Calculated properties

formula  case  functional  remark  ¹⁷O NMR quadrupolar coupling parameter C_Q [MHz]
amorphous InGaZnO4 with a low mass density of 5.24 g cm⁻³  O atom (bonded to 1 In and 3 Zn; 3.53 Å from the defect) at an O vacancy (charge 0; the missing O was bonded to 2 In and 2 Zn; nearest metals In at 1.8 Å, In at 2.2 Å, Zn at 2.5 Å and Zn at 2.6 Å)  LAK on r2SCAN geometries  such values missed their lab check; a learned potential made the glass; the sign means little, as η is near 1  2.95